Computed values

At the r²SCAN (VASP) level, O on As's site at the intrinsic stacking fault on (111) in InAs (F-43m) (charge +1, relative to its site in the bulk on the polar fault's lower-energy side) (remark: not checked against measurements; uncertain by about 0.005 eV from the potential step across the fault) shows a site energy (0.4 Å from the fault's middle towards the anion face, in hexagonal stacking) of -0.001 eV, a site energy (3.1 Å from the fault's middle towards the cation face, in hexagonal stacking) of -0.013 eV, a site energy (4.0 Å from the fault's middle towards the anion face, in cubic stacking) of 0.032 eV and a site energy (11.1 Å from the fault's middle towards the anion face, in cubic stacking) of 0.029 eV.
According to transition-state theory on optB88-vdW//r²SCAN+rVV10, the reaction [C6H15O3Si]* + Ru(PhEt)(Et-chd) → [C6H15O3Si]Ru(PhEt)* + Et-chd (Ru(PhEt)(Et-chd) = (1-ethyl-1,4-cyclohexadiene)(ethylbenzene)ruthenium) at a full inhibitor layer of trimethoxy(propyl)silane (bound by Si(nPr)(OMe)3 → SiC6H15O3* + ½ H2; 1.9 per nm²) on bare Ru(0001) slab (in-plane cell area 1.57 nm², pressure of the gas 10 Pa) (remark: not checked against measurements; from a constrained structure, not a true saddle; the products lie above the transition state; with estimated vibrations) has a Arrhenius activation energy of the reaction from the adsorbed state (250 °C) of 2.29 eV, a log10 of the rate constant of the reaction from the adsorbed state in s⁻¹ (250 °C) of -7.1 and a log10 of the reaction probability per collision (250 °C) of -22.5.
According to HSE06 on r²SCAN+rVV10 geometries, ZrO2:Sr (Pca2₁, 3.12% cation-site substitution, 1.56% of O sites vacant for charge balance) (-2% biaxial strain relative to the polar phase's (111) plane, lowest-energy orientation for this phase, one Zr31SrO63 SQS cell) (remark: not checked against measurements) has a highest filled level relative to the polar Pca21 film's (aligned at the anions) of 0.00 eV and a lowest empty level relative to the polar Pca21 film's (aligned at the anions) of 0.00 eV.
At the scalar-relativistic CCSD(T) level, the magnesium–arsenic neutral-atom pair in isolation (lowest electronic state found, head-on collision, vs. center-of-mass energy) (remark: not checked against measurements) shows a distance of closest approach (at 1 eV) of 1.990 Å, a distance of closest approach (at 3 eV) of 1.807 Å, a distance of closest approach (at 10 eV) of 1.530 Å, a distance of closest approach (at 30 eV) of 1.207 Å, a distance of closest approach (at 100 eV) of 0.903 Å and a distance of closest approach (at 300 eV) of 0.685 Å.
At the transition-state theory on HSE06-D3(BJ)//r²SCAN+rVV10 level, the etch step (*Ge)3GeH + HF(g) + H2O(g) → (*Ge)2GeHF + *GeH + H2O(g) (HF breaking the Ge-Ge back bond, with H2O as the proton's relay) on H-terminated Ge(111) (one H per surface Ge atom) (simulation cell of 1.25 nm²) (remark: r2SCAN+rVV10 missed its lab check on barriers) shows a log10 of the rate constant of crossing the barrier in s⁻¹ (from the adsorbed state, 25 °C) of -29.3, a log10 of the rate constant of crossing the barrier in s⁻¹ (from the adsorbed state, 250 °C) of -11.9 and a log10 of the rate constant of crossing the barrier in s⁻¹ (from the adsorbed state, 600 °C) of -2.6.
According to r²SCAN with semicore states, an O atom (bonded to 4 Zn at 1.92 to 2.09 Å) in amorphous In-Zn mixed oxide with a molar In-to-Zn ratio of 1:5 (quenched structure 1, no defects) (remark: such values missed their lab check; a learned potential made the glass; the sign means little, as η is near 1) has a quadrupole coupling C_Q of ¹⁷O of 1.57 MHz.
At the RPBE on r²SCAN geometries level, dissolved Ti in Ir (Fm-3m) (remark: the same calculation in r2SCAN missed its lab check on differences between solutes; this route is in doubt) shows an equilibrium activation energy of diffusion by vacancies, from its most stable site of 4.04 eV.
At the HSE06 (relaxed in HSE06) level, a peroxide center from intrinsic hole trapping (q = +2) in amorphous indium-gallium-zinc oxide with a metal atom ratio of 1:3:6 (on atoms within a few Å of an O site at the top of the valence band, originally bonded to Ga at 1.86 Å, Zn at 1.92 Å, In at 2.11 Å, Fermi level at the conduction band minimum, against the perfect film) (remark: a learned potential made the glass; not checked against measurements, and a related check on crystals missed; one site in one model) shows a formation energy (charge +2) of 4.31 eV.
According to DFT-r2SCAN, a single F-for-O substitution in an amorphous oxide with cation composition In:Ga:Zn = 3:2:1 (original local environment of the O site: 1 Ga at 1.91 Å, 2 In at 2.17 and 2.21 Å, 1 Zn at 2.24 Å) (remark: a learned potential made the glass; not checked against measurements; one site in one model) has a reaction energy of filling the O vacancy (negative if favourable) (from ½F2, charge 0 when empty and +1 when filled, Fermi level at the conduction band minimum) of -5.29 eV and a reaction energy of filling the O vacancy (negative if favourable) (from ½F2, charge +2 when empty and +1 when filled, Fermi level at the conduction band minimum) of -4.02 eV.
At the B2GP-PLYP-D3(BJ)//ωB97X-D3(BJ) level, gaseous GaHI (name: hydridoiodogallium) (remark: not checked against measurements; probably a little low, as the bonds to iodine come out too short) shows a vertical electron affinity of 1.46 eV and an anion vertical detachment energy of 2.48 eV.
According to HSE06 on r²SCAN geometries, a Zn atom (bonded to 4 O at 1.87 to 2.09 Å) in amorphous In-Zn oxide (In:Zn = 1:1) (defect-free, quenched sample 3) (remark: such values missed their lab check; a learned potential made the glass) has a quadrupole coupling C_Q of ⁶⁷Zn of -26.5 MHz.
According to rev-vdW-DF2, CO adlayer on the Si-terminated MoSi2(112) surface (tetragonal phase) (in-plane cell area 1.24 nm²) (remark: the surface itself rearranges; at best metastable in rev-vdW-DF2) has a work function (11.3 per nm²) of 5.84 eV, a mean Bader charge per adsorbate (11.3 per nm²) of -0.87 e, a work function (14.5 per nm²) of 5.71 eV and a mean Bader charge per adsorbate (14.5 per nm²) of -0.92 e.
At the ωB97M-V//ωB97X-D3(BJ) level, the reaction ZrCl3(NH2)(g) → ZrCl2(NH2)(g) + Cl(g) (remark: not checked against measurements) shows a bond dissociation energy at 0 K of 4.95 eV.
At the transition-state theory on HSE06-D3(BJ)//r²SCAN+rVV10 level, PH3 adsorbed on non-crystalline SiO2 with 4.1 surface OH groups per square nanometer (in-plane cell area 1.45 nm², pressure of the gas 10 Pa) (remark: not checked against measurements; one patch of a glass that a learned potential made; the slab has a lower form) shows a log10 of the equilibrium fractional coverage by the intact molecule, ignoring reactions (250 °C) of -5.9.
At the PBE0-D3(BJ) level, the gas-phase reaction Mo(vinyl)F5 → MoF5 + vinyl (remark: not checked against measurements) shows a bond dissociation enthalpy at 298 K of 134.9 kJ/mol and a reaction entropy at 298 K and 1 bar of 197 J/(mol K).
At the r²SCAN on rescaled PBEsol geometries level, a free-standing (11-20) slab, 0.49 nm thick, of Co (cobalt) (#194) ([1-100] transport, 4 ML slab, 300 K) (remark: not checked against measurements) shows a ballistic conductance per width of 6.84 G₀/nm, a ballistic conductance per cross-sectional area of 1.07 ×10¹⁵ S/m², a ratio to the bulk's ballistic conductance per area of 1.04, a ratio to the bulk's conductivity (at the same constant relaxation time) of 1.09 and a share of the ballistic conductance in the majority spin channel of 58 %.
According to ωB97X-D3(BJ), gaseous GaH2F⁺ (doublet, rearranged, cation of: fluorodihydridogallium) has a zero-point energy of 0.416 eV.
According to ωB97M-V/SMD//B3LYP-D4 with no outer waters, [Ga(C7H3NO4)(H2O)3]⁺ dissolved in water (octahedral, singlet, ligand bound by 2 carboxyl O and 1 ring N; ligand, in any protonation state: dipicolinate) has an intrinsic atomic orbital charge on Ga of 1.36 e, an intrinsic atomic orbital charge on the dipicolinate ligand of -1.10 e, a mean intrinsic atomic orbital charge per water ligand of 0.24 e and an intrinsic atomic orbital charge on the most positive H of 0.458 e.
According to DFT-r2SCAN, N-doped m-ZrO2 (P21/c), 3.12% of anion sites substituted, with 1.56% compensating O vacancies (Zr32O61N2 cell at its equilibrium lattice parameters) (remark: not checked against measurements) has an energy relative to the polar Pca21 phase of -56.6 meV per formula unit.
According to DD-PBE0 on HSE06 geometries, interstitial N in β-gallium oxide (#12) (charge +1, spin 1, about Cs symmetry, nucleus: Ga with 4 O at 1.79 to 2.01 Å, 2.69 Å from the atom with the most spin) has a quadrupole coupling eQVzz/h of ⁶⁹Ga of 74.5 MHz and a net spin on the atom (in its Voronoi cell) of 0.016 electrons.
According to rev-vdW-DF2, SiF2(CH3)2 adsorbed on Mo(110) (remark: this method missed its lab check on binding energies) has a harmonic free energy of adsorption at 10 Pa (200 °C) of 0.72 eV, a harmonic free energy of adsorption at 10 Pa (300 °C) of 0.95 eV and a harmonic free energy of adsorption at 10 Pa (400 °C) of 1.18 eV.
According to r²SCAN-D4//ωB97X-D3(BJ), the gas-phase reaction HfCpCl3 + cyclo[OSiH2OSiH2OSiH2] → Hf(OSiH2OSiH2OSiH2(cyclo[CHCHCHCHCH]))Cl3 (second reactant: a molecular model of a siloxane ring of three Si; surface modeled: silica) (remark: not checked against measurements) has an activation enthalpy at 298 K (from separated reactants, singlet path) of 168.4 kJ/mol.
At the transition-state theory on HSE06-D3(BJ)//r²SCAN+rVV10 level, the reaction APTES → C9H22NO3Si* + H* (by N-H scission; APTES = (3-aminopropyl)triethoxysilane) on non-crystalline HfO2 with 6.7 surface OH groups per square nanometer (in-plane cell area 1.19 nm², pressure of the gas 10 Pa) (remark: r2SCAN+rVV10 missed its lab check on sticking probabilities; a higher saddle may lie on the way; an unconfirmed saddle; one patch of a glass that a learned potential made; with estimated vibrations) shows a log10 of the rate constant of the reaction from the adsorbed state in s⁻¹ (250 °C) of -0.7.
According to LAK on r²SCAN geometries, an O atom (of a hydroxyl; neighbours Zn at 1.91 Å (which has 3 O), In at 2.11 Å (6 O), Zn at 2.40 Å (5 O); H at 0.998 Å; 1.0 Å from the defect) at interstitial H (charge -1; as a hydroxyl; nearest metals Zn at 2.2 Å, Zn at 2.4 Å, In at 2.8 Å, Ga at 2.9 Å and Zn at 3.1 Å) in amorphous InGaZnO4 (remark: such values missed their lab check; a learned potential made the glass; metals trap two of the electrons, and in HSE06 such forms are almost never as stable as charge +1; includes a lasting rearrangement of the glass; the sign means little, as η is near 1) has a quadrupole coupling C_Q of ¹⁷O of -5.09 MHz and a field-gradient asymmetry η of 0.82.
According to HSE06-D3(BJ)//r²SCAN+rVV10, the reaction Si-H* + SiH3Cl → Si-SiH3* + HCl on H-terminated Si(110) (one H per top-layer Si atom) (A = 1.25 nm² per cell) (remark: not checked against measurements) has a reaction energy (from the separated reactants to the adsorbed products) of 0.35 eV, a reaction energy (from the separated reactants to the separated products) of 0.52 eV and a desorption energy of the gaseous product of 0.18 eV.
According to ωB97M-V without VV10//ωB97X-D3(BJ), gaseous SiEt(OMe)2 (name: ethyldimethoxosilicon) has a dipole moment of 1.05 D.
According to r²SCAN+rVV10, pyridine adsorbed on fluorinated α-Al2O3(0001), with 15.3 bridging F per nm² (non-dissociative adsorption, θ = 0.73 nm⁻²) has a shortest nonbonded distance from adsorbate C to surface F of 3.15 Å.
According to LDA on r²SCAN+rVV10 geometries, an unsupported 8-cation-layer (101) slab cleaved from ferroelectric o-ZrO2 (Pca21) (polar c axis, +1.5% in-plane biaxial strain, 1 OH⁻ on the P+ face and 1 H⁺ on the P− face per 38 Å²) (remark: not checked against measurements) has a surface energy (mean of both faces, relative to the equally strained crystal and free H2O at 0 K) of 1.28 J/m2, an energy relative to the bulk monoclinic (P21/c) phase without strain and free H2O at 0 K of 458.2 meV per cation, an energy of the equally strained crystal that it was cut from relative to the bulk monoclinic (P21/c) phase without strain of 77.5 meV per cation and an energy change from the bare film (per pair of charges put on the faces, taking up H2O, negative if favorable) of -3.103 eV.
According to r²SCAN-D4/SMD//B3LYP-D4 with no outer waters, the aqueous conversion of [Cu(HSO4)(H2O)3] (distorted seesaw, singlet, ligand bound by 1 sulfuryl O, protonated at sulfuryl O) to [Cu(HSO4)(H2O)] (linear, singlet, ligand bound by 1 sulfuryl O, protonated at sulfuryl O) (balanced by liquid water; ligand, in any protonation state: sulfate) (remark: not checked against measurements) has a standard Gibbs energy change at 25 °C of 10.9 kJ/mol.
At the r²SCAN on r²SCAN+rVV10 geometries level, the reaction Al-O + H2O → Al-OH + H-O of one molecule with one Al-O bond in amorphous Al2SiO5 (at one 1.7 Å bond picked for a low transition state and for a low product, with the attacked Al bonded to 4 O, and the leaving O to 2 Al at an angle of 126° to the bond) (remark: not checked against measurements; a learned potential made the glass; other bonds change too; the search is unsure in glasses with a metal) shows an energy of the molecule beside the bond before it reacts (relative to the free gas and the empty glass) of -1.00 eV.
According to transition-state theory on ωB97M(2)//PBE0-D3(BJ), the gas-phase reaction BCl3 + HF → BFCl2 + HCl (remark: not checked against measurements; the barrier from the reactants' complex may be much higher) has a log10 of the rate per molecule in s⁻¹ under 100 Pa of the co-reactant (200 °C) of -4.3, a log10 of the rate per molecule in s⁻¹ under 100 Pa of the co-reactant (300 °C) of -3.0 and a log10 of the rate per molecule in s⁻¹ under 100 Pa of the co-reactant (400 °C) of -2.0.
According to PBEsol with a finer k-mesh on r²SCAN+rVV10 geometries, (0001)-oriented wurtzite GaN between short-circuited carbon-terminated TaC(111) electrodes (thickness 8 cation planes, NaCl-type TaC strained to the film, monodomain) (remark: the same calculation in r2SCAN+rVV10 missed its lab check; an interface reacted; includes any change in the interface's bonding) has a change in the electron barrier on polarization switching (pointing away from the electrode minus toward it) of -0.76 eV.